compound	space group	functional	result
VNbB<sub>2</sub>	Amm2	DFT-r2SCAN	second-order elastic constant C<sub>44</sub> 211 GPa; second-order elastic constant C<sub>55</sub> 204 GPa; second-order elastic constant C<sub>66</sub> 262 GPa
Rh<sub>2</sub>CaO<sub>4</sub>	Pnma	GW (G₀W₀@r²SCAN)	computed lowest direct bandgap 2.26 eV; QP weight at the VBM 0.72; quasi-particle pole strength at the conduction band bottom 0.74; computed fundamental gap including spin–orbit effects 2.24 eV; computed minimum direct band gap with spin-orbit coupling 2.27 eV
Zn<sub>6</sub>Sc<sub>5</sub>La	Immm	DFT-r2SCAN	volume 19.8 Å3/atom
CuPt<sub>6</sub>Fe	P4/mmm	DFT-r2SCAN	computed fundamental gap including spin–orbit effects 0.00 eV